| Compound | Space group | Case | Theory | Remark | Highest zone-center phonon frequency [cm⁻¹] |
|---|---|---|---|---|---|
| Sc2Co2MnFeGe4 | C222 | - | DFT-PBEsol | not the ground state; without LO-TO splitting | 354 |
| WAlO4 | Cmmm | +3.6% biaxial strain parallel to (010) | DFT-PBEsol | without LO-TO splitting | 805 |
| Ba3CaTe4 | Cmmm | - | DFT-r2SCAN | without LO-TO splitting | 153 |
| Ta5V | Cmmm | +1.5% biaxial strain parallel to (010) | DFT-PBEsol | without LO-TO splitting | 213 |
| SrYPb4 | I-4m2 | - | DFT-PBEsol | without LO-TO splitting | 129 |
| Sr2P2O7 | C2/m | +2.25% [001]/[010] shear strain | DFT-PBEsol | without LO-TO splitting | 1076 |
| NiAs-type ScTe | P6_3/mmc | uniaxial strain ∥ [11-20]: +3% | DFT-PBEsol | without LO-TO splitting | 225 |
| ZrW2Mo2C5 | P3m1 | - | DFT-PBEsol | without LO-TO splitting | 723 |
| Sc2Co3Ga | R-3m | at 2.5 GPa | optPBE-vdW | without LO-TO splitting | 347 |
| AuBiOTe | Cmme | - | DFT-r2SCAN | without LO-TO splitting | 368 |
| Na3MoO3F3 | R3 | -3% biaxial strain parallel to (0001) | DFT-PBEsol | without LO-TO splitting | 912 |
| LaScZn2 | P4/mmm | - | DFT-HSE06 | without LO-TO splitting | 189 |
| Hf2Pt2ZnHg | C2/m | - | DFT-PBEsol | without LO-TO splitting | 203 |
| MoCo | P4/mmm | -2% biaxial strain parallel to (001) | PET-OMat-S (machine-learned potential) | without LO-TO splitting | 244 |
| MgNbGa2 | P4/mmm | - | MACE-MPA-0 (machine-learned potential) | without LO-TO splitting | 295 |
| ordered BaGa0.5Al0.5 | R3m | - | DFT-r2SCAN | without LO-TO splitting | 292 |